First-principles data

tetragonal strontium dicarbide [#139], +3% uniaxial strain along [001], other dimensions held / DFT-PBE / nearest-neighbor distance averaged over all atoms: 1.801 Å / shortest C–neighbor distance in the first coordination shell: 1.265 Å / largest C–ligand distance in the first coordination shell: 1.265 Å
Ba2SnTiO6 [#123], +3% shear strain between [100] and [001] / DFT-PBE / nearest-neighbor distance averaged over all atoms: 2.192 Å / shortest O–neighbor distance in the first coordination shell: 1.995 Å / largest O–ligand distance in the first coordination shell: 2.109 Å
GaAl2As3 [#156], on the lattice of GaAl2P3 / DFT-PBEsol / nearest-neighbor distance averaged over all atoms: 2.363 Å / average nearest-neighbor distance at the 4-coordinate As site: 2.364 Å
H2CdO2 [P-3m1], -1.5% uniaxial strain along [0001], other dimensions held / PBE+D3(BJ) / nearest-neighbor distance averaged over all atoms: 1.246 Å / shortest Cd–neighbor distance in the first coordination shell: 2.328 Å / largest Cd–ligand distance in the first coordination shell: 2.328 Å
HfRu2TiO8 [#25], on the lattice of HfZr2TiO8 / DFT-PBEsol / nearest-neighbor distance averaged over all atoms: 2.088 Å / average nearest-neighbor distance at the 4-coordinate Ru site: 2.107 Å
Sn3GeTe4 [#160], -3.6% uniaxial strain along [11-20], other dimensions held / DFT-PBEsol / nearest-neighbor distance averaged over all atoms: 2.937 Å / shortest Ge–neighbor distance in the first coordination shell: 2.852 Å / largest Ge–ligand distance in the first coordination shell: 2.863 Å
Ga2TeSe [#156], +1.6% biaxial strain in the (0001) plane, other dimensions held / PBE+D3(BJ) / nearest-neighbor distance averaged over all atoms: 2.531 Å / shortest Se–neighbor distance in the first coordination shell: 2.549 Å / largest Se–ligand distance in the first coordination shell: 2.549 Å
MnFe3Ge8 [#21], +2% uniaxial strain along [010], other dimensions held / DFT (LDA) / nearest-neighbor distance averaged over all atoms: 2.477 Å / shortest Ge–neighbor distance in the first coordination shell: 2.488 Å / largest Ge–ligand distance in the first coordination shell: 3.128 Å
nickel cobalt sulfide [#227], +1.5% biaxial strain in the (001) plane, other dimensions held / DFT-PBEsol / nearest-neighbor distance averaged over all atoms: 2.183 Å / shortest Ni–neighbor distance in the first coordination shell: 2.164 Å / largest Ni–ligand distance in the first coordination shell: 2.164 Å
corundum-type indium sesquioxide, +2% biaxial strain in the (11-20) plane, other dimensions held / DFT-PBEsol / nearest-neighbor distance averaged over all atoms: 2.156 Å / shortest In–neighbor distance in the first coordination shell: 2.153 Å / largest In–ligand distance in the first coordination shell: 2.298 Å
Hf2Zr2Ti3N7 [#160], +1.5% biaxial strain in the (0001) plane, other dimensions held / DFT (LDA) / nearest-neighbor distance averaged over all atoms: 2.192 Å / shortest Zr–neighbor distance in the first coordination shell: 2.252 Å / largest Zr–ligand distance in the first coordination shell: 2.263 Å
Fe2PtPd [#25], on the lattice of Fe2PtNi / DFT-PBEsol / nearest-neighbor distance averaged over all atoms: 2.553 Å / average nearest-neighbor distance at the 12-coordinate Pd site: 2.594 Å